According to r²SCAN, C8Nb4Ta3V [Cm] has a C–neighbour distance averaged over the 6 closest atoms of 2.254 Å. At the PBEsol level, MgO2S3Zn4 [Imm2] shows an average electron effective mass of 0.17 m_0. According to SevenNet-0+D3(BJ) (machine-learned potential), neutral antisite Pb on the Sn sublattice in BaO6PbSn2 [Amm2] (30-atom supercell, elemental reference states) has a formation energy E_f of 2.83 eV. According to LDA, an Ir dopant on a Ru site in CuGa4Ru [Pmmm] (on 1 of 4 sublattice sites) has a density of states within about 0.4 eV of the Fermi energy of 0.359 states/eV per atom. At the r²SCAN level, AsGa3N2 [Cmc2_1] shows a volumetric mass density of 6.010 g/cm3, a nearest-neighbor distance averaged over all atoms of 2.050 Å, a lattice constant a of 10.37 Å, a lattice parameter b of 5.937 Å, a c lattice constant of 5.601 Å and a N–neighbour distance averaged over the 4 closest atoms of 1.987 Å. At the PBEsol level, a neutral P vacancy (site 1 of 4) in In5Ga2P7 [Cm] (28-atom cell) (remark: doubtful: the moment doesn't fit the electron count, so bands are partly filled on this k-mesh) shows a total spin moment per cell of 0.860 μ_B and a maximum atom-resolved spin moment of 0.107 μ_B. According to PBEsol, a 2D slab of BiS4SbSn (remark: doubtful) has an IP of 5.85 eV. According to PBE, Ag substituting for Cu in Pt2CuAl [P4/mmm] (25% Ag) has a lattice constant a of 4.014 Å, a c lattice constant of 3.592 Å, an average bond length at the dopant site (12 nearest neighbors) of 2.782 Å and a change in average atomic volume of 2.521 %. According to r²SCAN, a neutral Hf vacancy in HfTa4C5 [R-3m] (40-atom cell, from the pure elements) has a formation energy E_f of 5.99 eV. According to LDA, InSe [R3m] has a calculated smallest valence-to-conduction band gap at the same k-point of 0.196 eV. In the lab, InSe (R3m) shows a smallest direct gap of 1.35 eV (rhombohedral). According to r2SCAN+D3(BJ), a 2D slab of MoReS3Se [Pm] (3 monolayers) (remark: doubtful) has a work function of 4.28 eV. At the MACE-MPA-0 (machine-learned potential) level, a (100)-oriented CGeSi2 surface [Pmn2_1] (slab thickness = 8.4 Å) shows a specific surface energy of 0.81 J/m^2.